crystal, symmetry, functional, calculated energy gap within Hubbard-I (either gapless or with a 4f level as a gap edge) [eV]
CaEuN2, C2/m, PBEsol with Hubbard-I f levels, 0.00